Computed values

HSE06 ΔSCF on r²SCAN+rVV10 geometries predicts that a surface Si atom (bonded to 3 Si, and to N of the adsorbate; 0.4 Å below the adsorbate-free surface's top heavy atom) beside intact adsorbed HNEt2 on adsorbate-free Si(100) with buckled Si-Si dimers in a p(2×2) arrangement (at a coverage of 0.85/nm²) has a core-level Si 2p3/2 binding energy (from the vacuum level of the adsorbate-free surface, calibrated to one measured line) of 105.01 eV and a core-level Si 2p3/2 binding-energy shift (relative to the substrate's own line) of 0.72 eV.